r2SCAN+rVV10 run on α-Bi5O7I finished: computed lowest direct bandgap = 3.24 eV